Computed values

When Cs$_2$SrMnI$_2$Br$_4$ (I4/mmm) is calculated with DFT-r2SCAN, the calculated band gap is 3.30 eV.

When BeZn$_2$STe$_2$ (P6$_3$mc) ((11-20) in-plane biaxial strain of +3%) is calculated with DFT-PBEsol (remark: without LO-TO splitting), the maximum zone-center phonon frequency (no LO-TO splitting) is 547 cm-1.